Calculated properties

Co2 Fe3 [R-3m], (0001) surface, 8.2 Å thick film
functional: DFT (LDA)
surface energy: 3.59 J/m²